{"compound": "wurtzite AlN", "space_group": "P63mc", "system": "B on Al's site next to a vacancy of Al, charge 0, spin 3/2, about C1 symmetry, nucleus: N with 3 Al at 1.86 to 1.88 Å, 3.76 Å from the atom with the most spin", "method": "HSE06 hybrid DFT", "net p spin on the atom (in its PAW sphere) [electrons]": 0.440}